DFT (r2SCAN) predicts that MgTiRhIn (space group P4mm, No. 99) has a states at the Fermi level per eV per atom of its element (Ti 3d) of 0.48, a states at the Fermi level per eV per atom of its element (Rh 4d) of 0.24, a states at the Fermi level per eV per atom of its element (In 5s) of 0.016 and a states at the Fermi level per eV per atom of its element (In 5p) of 0.13.
DFT (r2SCAN) predicts that tetragonal LaPt2Ge2 has a states at the Fermi level per eV per atom of its element (La 5d) of 0.72, a states at the Fermi level per eV per atom of its element (La 4f) of 0.10, a states at the Fermi level per eV per atom of its element (Pt 5d) of 0.37, a states at the Fermi level per eV per atom of its element (Ge 4s) of 0.068 and a states at the Fermi level per eV per atom of its element (Ge 4p) of 0.39.